Computed values

PBEsol predicts that H solute at the Σ9(114)[1-10] STGB in bcc W (one solute per 0.85 nm² of boundary area) (remark: the same calculation in r2SCAN missed its lab check) has a segregation energy from an interstitial site in bulk W (negative if bound) (most stable site) of -1.12 eV.